DFT results

compound, system, functional, remark, result
CH₃CH₂I* → CH₂CH₂I* + H* on ethylbenzene-precovered Ru(0001) (1.3 molecules/nm²), "1.59 nm² cell, PhEt: ethylbenzene", rev-vdW-DF2, this method missed its lab check on clean surfaces' barriers; a reactant or product has no intact minimum; further bonds break past the saddle, activation barrier from the adsorbed reactant 0.13 eV
Al(CH₃CH(CH₂)CH₃)2(CH₂CHCH₂)* → Al(CH₃CH(CH₂)CH₃)2* + CH₂CHCH₂* over Al-terminated NiAl(100), -, rev-vdW-DF2, this method missed its lab check, activation barrier from the adsorbed reactant 0.26 eV; energy of the transition state relative to the gas-phase reactant -2.79 eV
reaction Ru(tmm)(CO)3* → Ru(tmm)(CO)2* + CO* on Al-terminated RuAl(100) precovered with 3.1 CH3CH(CH2)CH3 per nm², "1.61 nm² cell, tmm: trimethylenemethane", optB88-vdW//rev-vdW-DF2, the same calculation in rev-vdW-DF2 missed its lab check on clean surfaces' barriers, "activation barrier from the adsorbed reactant 0.60 eV; energy of the transition state less that on the clean surface, both relative to the gas 0.48 eV"
reaction Rh(acac)(cod)* → Rh(cod)* + acac* on Rh(111) precovered with 10.2 Si per nm², "1.57 nm² cell, acac: acetylacetonate, cod: 1,5-cyclooctadiene", RPBE//rev-vdW-DF2, "a bond is so stretched that an adsorbate may be little more than its pieces; an adsorbed state may be short-lived; only an estimate, as no saddle converged", activation barrier from the adsorbed reactant 0.24 eV